DFT results

revTPSS run on bcc Rb finished: c33 = 3.0 GPa, c44 = 2.1 GPa, c66 = 2.1 GPa [expt.: C44 1.7 GPa (bcc, 298 K)]
SCAN run on cubic Laves phase MgCu2 finished: c33 = 150 GPa, c44 = 52.7 GPa, c66 = 52.7 GPa [expt.: C44 42.3 GPa]
revPBE run on LaAuSb2 (P4/nmm, tetragonal) finished: c33 = 75.4 GPa, c44 = 27.0 GPa, c66 = 39.7 GPa
revTPSS run on α-GeTe finished: c33 = 43.7 GPa, c44 = 39.8 GPa, c66 = 39.8 GPa